Simulation summary

Calculations on a Zn3HgCdSe5(100) slab (space group Imm2, #44) (thickness t = 4.1 Å) with SevenNet-l3i5 (machine-learned potential) yield a surface energy of 0.2 J/m².
Calculations on a VNbHf2N4(010) slab (space group Cm, #8) (thickness t = 6.2 Å) with SevenNet-l3i5 (machine-learned potential) yield a surface energy of 2.2 J/m².
With DFT-HSE06, we obtain for a BiSn2Zn(11-20) slab (space group R3m, #160) (thickness t = 6.5 Å) (remark: doubtful: it includes the strain energy of another functional's geometry) a surface energy of 0.3 J/m².
With DFT-r2SCAN, we obtain for an AgLa3O6(110) slab (space group P2/m, #10) (thickness t = 6.4 Å) a surface energy of 0.7 J/m².
Calculations on a MoTiSi(001) slab (space group Pnma, #62) (thickness t = 8.0 Å) with PET-OMAD-S (machine-learned potential) yield a surface energy of 2.5 J/m².
With r²SCAN+rVV10, we obtain for the (101) surface of CaNi4Sb2 (space group I4/mcm) (13.5 Å film) a surface energy of 1.5 J/m².
With DFT-HSE06, we obtain for a Pd4Nb(100) slab (space group I4/m, #87) (thickness t = 9.4 Å) (remark: doubtful: it includes the strain energy of another functional's geometry) a surface energy of 1.9 J/m².
With optB86b-vdW, we obtain for a cristobalite-type germanium oxide(101) slab (space group P4_12_12, #92) (thickness t = 12.3 Å) (remark: doubtful: it includes the strain energy of another functional's geometry) a surface energy of 0.5 J/m².